First-principles data

- Zr at the (21-31) twin boundary in hcp Ru, one solute atom per 0.93 nm²: r2SCAN (remark: only its sign was checked against measurements; the host has moments that may be an artifact) Rice-Wang change in cleavage work per impurity atom (negative when embrittling), impurity at its minimum-energy site on either cleaved surface -0.69 eV, change in the Griffith work of interfacial separation due to the solute (most stable site on either fracture surface) -0.12 J m-2
- Hf at the Cu(111)/TiN(111) coincidence interface with Ti-terminated TiN, one solute atom per 0.66 nm², matched at 4:3 surface cells, rotated by 30°, TiN strained by -2.4% and -2.4%: PBEsol (remark: the same calculation in r2SCAN missed its lab check; an idealized interface, with no sites tried inside the TiN; the conductor would break within itself first) solute-induced change in the work of separation per solute atom in the Rice-Wang model, solute on the Cu side after fracture (negative = embrittling) -0.10 eV
- Mo-site W at the symmetric tilt grain boundary with (114) boundary plane and [1-10] tilt axis in C11b MoSi2, one solute atom per 0.81 nm²: PBEsol (remark: not checked against measurements; the fracture surfaces are metastable) Rice-Wang change in cleavage work per impurity atom (negative when embrittling), impurity at its minimum-energy site on either cleaved surface 0.03 eV
- Zr at the Mo/β-Si3N4 coincidence phase boundary, (110) plane of Mo against (0001) plane of β-Si3N4, one solute atom per 1.05 nm², matched at 15:2 surface cells, rotated by 19.5°, Si3N4 strained by 3.6% and 1.5%: RPBE (remark: the same calculation in r2SCAN missed its lab check; an idealized interface, with no sites tried inside the Si3N4; the fracture surfaces are metastable) solute-induced change in the work of separation per solute atom in the Rice-Wang model, solute on the Mo side after fracture (negative = embrittling) 0.47 eV
- bismuth at the Mo(110)//bcc Ta(110) coincidence interphase boundary, one solute atom per 0.63 nm², matched at 9:8 surface cells, rotated by 19.5°, Ta strained by 1.1% and 1.1%: RPBE (remark: the same calculation in r2SCAN missed its lab check; an idealized interface, with no sites tried inside the Ta; an atom of the conductor has entered the other material) solute-induced change in the work of separation per solute atom in the Rice-Wang model, solute on the Ta side after fracture (negative = embrittling) -4.74 eV
- Ta substituting for Al at the Σ5 (310)[001] symmetric tilt grain boundary in RhAl with the CsCl structure, one solute atom per 0.84 nm²: PBEsol (remark: not checked against measurements) Rice-Wang change in cleavage work per impurity atom (negative when embrittling), impurity at its minimum-energy site on either cleaved surface -0.07 eV
- In at the Cu(111)/C-terminated 3C-SiC(-1-1-1) coincidence interface, one solute atom per 0.72 nm², matched at 13:9 surface cells, rotated by 13.9°, SiC strained by -1.4% and -1.4%: PBEsol (remark: the same calculation in r2SCAN missed its lab check; an idealized interface, with no sites tried inside the SiC) solute-induced change in the work of separation per solute atom in the Rice-Wang model, solute on the Cu side after fracture (negative = embrittling) -1.12 eV
- Cu substituting for Ti at the Σ13 (510)[001] symmetric tilt grain boundary in rock-salt TiN, one solute atom per 0.91 nm²: PBEsol (remark: not checked against measurements) Rice-Wang change in cleavage work per impurity atom (negative when embrittling), impurity left in place on cleavage 0.29 eV
- titanium on Ru sites in the RuAl(110) / Ta-terminated WC-type TaN(0001) coincidence interface, one solute atom per 1.51 nm², matched at 6:10 surface cells, rotated by 24.7°, TaN strained by 1.6% and -0.5%: r2SCAN (remark: this method missed its lab check; an idealized interface, with no sites tried inside the TaN; its electronic state is unsure; the host has moments that may be an artifact; the conductor would break within itself first) effect of solute on work of separation, per solute atom, Rice-Wang (positive = cohesion-enhancing, negative = embrittling), RuAl-side fracture surface carrying the solute -0.99 eV, W_sep(segregated) − W_sep(clean) per unit area, solute on the RuAl fracture surface -0.11 J m-2
- P substituting for Al at the coincidence interface of Al-terminated θ-CuAl2(001) with Ti(0001), one solute atom per 1.08 nm², matched at 3:15 surface cells, rotated by 15°, Ti strained by 0.1% and -3.6%: r2SCAN (remark: this method missed its lab check; an idealized interface, with no sites tried inside the Ti; the partner has distorted; may depend strongly on the coverage; the host has moments that may be an artifact; the interface was relaxed in a higher electronic state; the conductor would break within itself first; the fracture surfaces are metastable) effect of solute on work of separation, per solute atom, Rice-Wang (positive = cohesion-enhancing, negative = embrittling), CuAl2-side fracture surface carrying the solute 0.79 eV, W_sep(segregated) − W_sep(clean) per unit area, solute on the CuAl2 fracture surface 0.12 J m-2
- substitutional Zn on Ti sites at the (131) twin boundary of C54-TiSi2, one solute atom per 0.73 nm², with a the shortest axis and c the longest: PBEsol (remark: not checked against measurements) Rice-Wang change in cleavage work per impurity atom (negative when embrittling), impurity at its minimum-energy site on either cleaved surface -1.82 eV
- Ru substituting for Si at the (114)[1-10] symmetric tilt grain boundary in C11b WSi2, one solute atom per 0.82 nm²: PBEsol (remark: not checked against measurements; the fracture surfaces are metastable) Rice-Wang change in cleavage work per impurity atom (negative when embrittling), impurity at its minimum-energy site on either cleaved surface 1.08 eV